{"compound": "barium tin telluride (Ba2SnTe3)", "space_group": "#15", "system": "(001) slab, 4.5 Å film", "method": "HISS", "electron affinity [eV]": 2.86}